Crystal  Symmetry  Case  Method  Remark  Volume [A^3/atom]
tetragonal Ba2FeNbO6  P4/mmm, No. 123  -  DFT (r2SCAN)  not the ground state  13.4
tetragonal AuCu2  I4/mmm, No. 139  -  DFT (PBE)  -  14.0
Sn3Si5  Cm  -  DFT (PBEsol)  -  24.9
trigonal In2GaNAs2  P3m1, No. 156  P = 4.5 GPa  PET-OMAD-S (machine-learned potential)  -  20.9
orthorhombic TaNbN2  Pmm2, No. 25  -  DFT-LDA  -  10.5
ZnSnN2  P3m1  -  PET-MAD-S 1.6+D3(BJ) (machine-learned potential)  -  13.4
orthorhombic InAlSb2  Pmn2_1, No. 31  under biaxial strain of -0.75% in the (100) plane  SevenNet-l3i5 (machine-learned potential)  -  32.8
rhombohedral LaY  R3m, No. 160  under biaxial strain of -1.5% in the (0001) plane  DFT-LDA  -  31.5
Ca2SbVO6  P21/c  -  DFT (PBE)  -  12.1
tetragonal HfZr3O8  P-4m2, No. 115  under biaxial strain of +3% in the (001) plane  DFT (PBEsol)  -  11.6
trigonal Co3Pd5Ni2  P3m1, No. 156  P = 7.5 GPa  DFT (r2SCAN)  -  12.7
Bi2Te2Se  R-3m  -  PBE+D3(BJ)  -  31.7